bare Cu(111), surface Cu atom (bonded to 9 Cu, and to Cl and Al of the adsorbate; 0.1 Å above the adsorbate-free surface's top heavy atom; one of 2 alike) beside intact adsorbed AlCl3, coverage 1.14 per nm² | RPBE ΔSCF on r2SCAN+rVV10 geometries (remark: its lab check passed, but had no case like this) | Cu 2p3/2 core-electron binding energy (CEBE) from EF on a scale anchored to one measured line 932.72 eV | binding energy offset of the copper 2p3/2 photoemission peak from the substrate's own peak -0.09 eV